Calculated properties

Compound	Space group	experiment	Method	Result
Sr4Rh3Zn	Pmm2	-	r²SCAN	Rh 4d electron count per atom (filled states) 8.8; EF-referenced center of mass of the occupied Rh 4d partial DOS -1.87 eV; Zn 3d electron count per atom (filled states) 10; EF-referenced center of mass of the occupied Zn 3d partial DOS -7.19 eV
PbCdZnF6	P-31c	-	r²SCAN shifted to the HSE06 gap	RI (long-wavelength limit) 1.62; optical permittivity ε_opt 2.63; real refractive index (589 nm) 1.64; birefringence Δn at long wavelengths 0.010; Δn(589 nm) 0.009; Abbe number Vd 41
ZrIrIn2	Cmcm	-	r²SCAN	average Bader volume per Zr atom 15.9 Å³; average Bader volume per Ir atom 24.2 Å³; average Bader volume per In atom 20.8 Å³
Lu	P63/mmc	bulk modulus 47.6 GPa (hcp)	r²SCAN	normalized volume derivative of the magnetic moment, (V/M)(dM/dV) 0.10; bulk modulus −V(∂P/∂V) 48.7 GPa
C7H5N3O6	P-1	-	r²SCAN+rVV10	me* (20° from [001]) 2.5 m0; conduction-band effective mass at 9° from [11̄0] 3.6 m0; conduction-band effective mass at 13° from [111̄] 19 m0
TbDyAg2Te4	Cmm2	-	r²SCAN+rVV10	NN Ag–Te separation 2.89 angstrom; NN Dy–Te separation 3.01 angstrom; NN Tb–Te separation 3.02 angstrom
YAu₈Al₂	#12	-	r²SCAN	bare conduction-electron plasma energy Ep 5.07 eV; minimum principal-axis bare plasma energy ħω_p,min 3.87 eV; LSPR quality factor −ε′/ε″ (λ = 633 nm) 0.53; αs (opaque sample) 32 %; T_vis of a 10 nm film 23 %; spectral width of the hyperbolic regime 0.00 eV
LiSnN	#12	-	r²SCAN+rVV10	worst-axis ρ0λ 790 ×10⁻¹⁶ Ω m²